Calculated properties

compound; system; method; remark; initial-state O 1s core-level shift (CLS) from the mean O binding energy in the defect-free film [eV]; initial-state O 1s core-level binding energy shift relative to the same atom in the defect-free structure [eV]
amorphous InGaZnO4; "O atom (bonded to 1 In, 1 Ga and 2 Zn; 3.43 Å from the defect) at interstitial H (charge +1; as a hydroxyl; nearest metals Zn at 2.4 Å, Zn at 2.5 Å, Zn at 2.6 Å, In at 2.7 Å and Zn at 2.9 Å)"; r²SCAN; "not checked against measurements; a learned potential made the glass; includes a lasting rearrangement of the glass; without the cell's charged background, about 0.2 eV higher per unit of positive charge; with the core hole its sign may differ"; 0.04; 0.00